Simulation summary

Crystal & Space group & Case & Method & Result \\
\hline
LaCdAsSe & Pmmn & - & r²SCAN+rVV10 & volume per atom 26.9 Å3/atom \\
rhodium aluminide & P2_13 & - & r2SCAN & signed spin polarisation of the current (majority +, minority −) 0.00 %; minimum plasma frequency over all directions 1.36 eV; maximum directional plasma frequency ω_p,max 1.36 eV; product of bulk resistivity and electron mean free path 96.5 10⁻¹⁶ Ω m²; resistivity times electron mean free path along the axis where the product is smallest 96.5 10⁻¹⁶ Ω m²; ρ_0λ along the worst transport axis 96.5 10⁻¹⁶ Ω m² \\
Ta4Ir5Ga & C2/m & - & LDA & magnetic moment 0.00 μ_B/atom \\
K2Zn(SO4)2·6H2O & P2_1/c & - & r2SCAN & hole polaron level depth (ε_pol − E_VBM) 3.28 eV; energy gain upon hole self-trapping 1.37 eV \\
Na2SnS3 & C2/m & (11-1) surface & r²SCAN+rVV10 & specific surface energy 0.58 J/m^2 \\
phosphorus oxynitride & I2_12_12_1 & - & HSE06 & calculated lowest direct bandgap 7.25 eV \\
Zr2WC3 & C2/m & (10-1) slab & r2SCAN & E_vac − E_F 3.32 eV \\
K3IrO5 & C2/m & - & r2SCAN & volume per atom 17.1 Å3/atom \\
Ta5SbSe3 & Cm & - & r²SCAN+rVV10 & bulk modulus B 138 GPa \\
CaV3Sb4 & Fmmm & - & PBEsol & enthalpy of formation -0.37 eV per atom \\
AgIn7V7O28(ClO4) & P1 & - & r²SCANh & ρ 4.60 g cm⁻³; energy relative to competing phases 70 meV per atom \\
K3MoO5 & I4/mmm & - & r2SCAN & calculated lowest direct bandgap 2.19 eV \\